Calculated properties

Task: estimate the PBEsol result for the (110) surface of CeCrN2 (Pnma).
Answer: surface energy 1.6 J/m²

Q: What does r²SCAN give for the (1-10) surface of CaAsP2 (P-1)?
A: The surface energy is 0.6 J/m².

Q: What does r²SCAN give for the (21-30) surface of Sc3SiN2 (P63/mmc)?
A: The surface energy is 1.7 J/m².

Task: estimate the r2SCAN+rVV10 result for the orthorhombic As4S3(210) surface (Pnma).
Answer: surface energy 0.2 J/m²

Task: estimate the r²SCAN result for the (310) surface of Zr21S8 (I4/m).
Answer: surface energy 1.6 J/m²

Q: What does r²SCAN give for the tetragonal TiCu2P(112) surface (I41/amd)?
A: The surface energy is 1.5 J/m².

Task: estimate the r²SCAN result for the monoclinic Fe6GeB2(001) surface (C2/m).
Answer: surface energy 2.0 J/m²

Q: What does r²SCAN give for the rhombohedral Th2TiAl3(01-12) surface (R-3m)?
A: The surface energy is 1.5 J/m².

Task: estimate the r²SCAN result for the tetragonal Ca2As(101) surface (I4/mmm).
Answer: surface energy 0.6 J/m²

Task: estimate the r²SCAN result for the cubic WSi(211) surface (P213).
Answer: surface energy 2.6 J/m²

Task: estimate the PBEsol result for the orthorhombic TaFeGe(101) surface (Pnma) (non-spin-polarized).
Answer: surface energy 2.4 J/m²

Q: What does r²SCAN give for the (11-21) surface of SmCo4Cu (P-6m2)?
A: The surface energy is 1.8 J/m².

Q: What does r²SCAN give for the tetragonal ordered InAs0.5P0.5(001) surface (P-4m2)?
A: The surface energy is 0.8 J/m².

Q: What does r2SCAN+rVV10 give for the trigonal Hg3Te2S(11-20) surface (P3m1)?
A: The surface energy is 0.2 J/m².

Q: What does r²SCAN give for the tetragonal V2SiO5(001) surface (I41/amd) (remark: may be polar)?
A: The surface energy is 2.2 J/m².

Q: What does r²SCAN give for the (10-11) surface of La3Mn2Sb3O14 (R-3m) (remark: may be polar)?
A: The surface energy is 1.0 J/m².